Computed values

ScHf10N12 (R3m), compare: mixture
functional: BEEF-vdW
formation energy calculated with the BEEF-vdW functional: -1.578 eV/atom
Bayesian error estimate for the energy of formation (BEEF-vdW): 0.228 eV/atom
spread of ΔE = E − E(competing-phase mixture): 15 meV per atom
fraction of ensemble samples in which its formation from the competing phases is energetically favourable: 0.0 %

LaRhBi (Pnma), compare: mixture
functional: BEEF-vdW
formation energy calculated with the BEEF-vdW functional: -0.749 eV/atom
Bayesian error estimate for the energy of formation (BEEF-vdW): 0.125 eV/atom
spread of ΔE = E − E(competing-phase mixture): 62 meV per atom
fraction of ensemble samples in which its formation from the competing phases is energetically favourable: 41 %

Ta2N3 (P-4m2), compare: mixture
functional: BEEF-vdW
formation energy calculated with the BEEF-vdW functional: -0.959 eV/atom
Bayesian error estimate for the energy of formation (BEEF-vdW): 0.218 eV/atom
spread of ΔE = E − E(competing-phase mixture): 58 meV per atom
fraction of ensemble samples in which its formation from the competing phases is energetically favourable: 24 %

double perovskite Ba2MgTeO6, compare: unasked
functional: BEEF-vdW
formation energy calculated with the BEEF-vdW functional: -2.320 eV/atom
Bayesian error estimate for the energy of formation (BEEF-vdW): 0.248 eV/atom

AcMg2PdSi (I4/mmm), compare: elements
functional: BEEF-vdW
formation energy calculated with the BEEF-vdW functional: -0.543 eV/atom
Bayesian error estimate for the energy of formation (BEEF-vdW): 0.061 eV/atom

HoThAl4 (P6/mmm), compare: mixture
functional: BEEF-vdW
formation energy calculated with the BEEF-vdW functional: -0.465 eV/atom
Bayesian error estimate for the energy of formation (BEEF-vdW): 0.057 eV/atom
spread of ΔE = E − E(competing-phase mixture): 22 meV per atom
fraction of ensemble samples in which its formation from the competing phases is energetically favourable: 25 %

BaLaCu4 (P6/mmm), compare: mixture
functional: BEEF-vdW
formation energy calculated with the BEEF-vdW functional: -0.202 eV/atom
Bayesian error estimate for the energy of formation (BEEF-vdW): 0.130 eV/atom
spread of ΔE = E − E(competing-phase mixture): 93 meV per atom
fraction of ensemble samples in which its formation from the competing phases is energetically favourable: 68 %

K5GdO4 (Pmmn), compare: mixture
functional: BEEF-vdW
formation energy calculated with the BEEF-vdW functional: -1.747 eV/atom
Bayesian error estimate for the energy of formation (BEEF-vdW): 0.250 eV/atom
spread of ΔE = E − E(competing-phase mixture): 31 meV per atom
fraction of ensemble samples in which its formation from the competing phases is energetically favourable: 56 %